Computed values

Task: estimate the r2SCAN+U result for Mg2MnWO6 [R3].
Answer: volume 10.8 Å³ per atom

Task: estimate the r2SCAN+rVV10 result for Ta2NiTe3 [P21/m].
Answer: volume 24.5 Å³ per atom